hybrid DFT (HSE06) predicts that P on Zn's site in zinc-blende ZnSe (F-43m) has a d_min(P–Se), q = 0 of 2.40 angstrom, a phosphorus displacement from the lattice site in the 0 charge state of 0.84 angstrom, a d_min(P–Zn), q = -1 of 2.38 angstrom and a phosphorus displacement from the lattice site in the -1 charge state of 0.88 angstrom.
DD-RSH-CAM predicts that P on Mo's site in 2H-MoSe2 (P63/mmc) has a d_min(P–Se), q = +1 of 2.37 angstrom, a phosphorus displacement from the lattice site in the +1 charge state of 0.81 angstrom, a d_min(P–Se), q = 0 of 2.36 angstrom, a phosphorus displacement from the lattice site in the 0 charge state of 0.80 angstrom, a d_min(P–Se), q = -1 of 2.36 angstrom and a phosphorus displacement from the lattice site in the -1 charge state of 0.78 angstrom.